Computed values

Calculations on Er₂Rh₃Si in R3̄m with r2SCAN meta-GGA yield an rms thermal displacement of Er atoms parallel to c at 298 K of 0.082 Å, a root mean square atomic displacement (Er, ⊥ c, 298 K) of 0.088 Å, an rms thermal displacement of Rh atoms parallel to c at 298 K of 0.081 Å, a root mean square atomic displacement (Rh, ⊥ c, 298 K) of 0.076 Å, an rms thermal displacement of Si atoms parallel to c at 298 K of 0.071 Å and a root mean square atomic displacement (Si, ⊥ c, 298 K) of 0.083 Å. Calculations on hexagonal Li₃P in P6₃/mmc with r2SCAN meta-GGA yield an rms thermal displacement of Li atoms parallel to c at 298 K of 0.148 Å, a root mean square atomic displacement (Li, ⊥ c, 298 K) of 0.137 Å, an rms thermal displacement of P atoms parallel to c at 298 K of 0.094 Å and a root mean square atomic displacement (P, ⊥ c, 298 K) of 0.088 Å. Calculations on Ga₇N₈Sc in Cm with r2SCAN meta-GGA yield an rms displacement of N along the a axis at 298 K of 0.065 Å, a square root of the b-axis mean-square displacement of N at 298 K of 0.065 Å and an rms thermal displacement of N atoms parallel to c at 298 K of 0.065 Å. Calculations on K2Mn3Te4 in Ibam with r²SCAN+rVV10 yield an rms displacement of K along the a axis at 298 K of 0.175 Å, a square root of the b-axis mean-square displacement of K at 298 K of 0.171 Å, an rms thermal displacement of K atoms parallel to c at 298 K of 0.192 Å, an rms displacement of Mn along the a axis at 298 K of 0.133 Å, a square root of the b-axis mean-square displacement of Mn at 298 K of 0.134 Å and an rms thermal displacement of Mn atoms parallel to c at 298 K of 0.141 Å. Calculations on Al₂CoCr₃S₈ in R3m with r2SCAN meta-GGA yield an rms thermal displacement of Co atoms parallel to c at 298 K of 0.079 Å, a root mean square atomic displacement (Co, ⊥ c, 298 K) of 0.090 Å, an rms thermal displacement of Al atoms parallel to c at 298 K of 0.079 Å, a root mean square atomic displacement (Al, ⊥ c, 298 K) of 0.082 Å, an rms thermal displacement of Cr atoms parallel to c at 298 K of 0.075 Å and a root mean square atomic displacement (Cr, ⊥ c, 298 K) of 0.073 Å. With r2SCAN meta-GGA, we obtain for Cu2ZnGeSe2S2 in Pmn21 an rms displacement of Cu along the a axis at 298 K of 0.118 Å, a square root of the b-axis mean-square displacement of Cu at 298 K of 0.127 Å, an rms thermal displacement of Cu atoms parallel to c at 298 K of 0.118 Å, an rms displacement of Zn along the a axis at 298 K of 0.111 Å, a square root of the b-axis mean-square displacement of Zn at 298 K of 0.111 Å and an rms thermal displacement of Zn atoms parallel to c at 298 K of 0.106 Å. With r²SCAN+rVV10, we obtain for S₆TiZr₂ in C2/m an rms displacement of Zr along the a axis at 298 K of 0.118 Å, a square root of the b-axis mean-square displacement of Zr at 298 K of 0.077 Å, an rms thermal displacement of Zr atoms parallel to c at 298 K of 0.118 Å, an rms displacement of Ti along the a axis at 298 K of 0.184 Å, a square root of the b-axis mean-square displacement of Ti at 298 K of 0.128 Å and an rms thermal displacement of Ti atoms parallel to c at 298 K of 0.111 Å. With r2SCAN meta-GGA, we obtain for BiCu₃S₄ in Pmn2₁ an rms displacement of Bi along the a axis at 298 K of 0.151 Å, a square root of the b-axis mean-square displacement of Bi at 298 K of 0.140 Å, an rms thermal displacement of Bi atoms parallel to c at 298 K of 0.141 Å, an rms displacement of Cu along the a axis at 298 K of 0.137 Å, a square root of the b-axis mean-square displacement of Cu at 298 K of 0.136 Å and an rms thermal displacement of Cu atoms parallel to c at 298 K of 0.133 Å.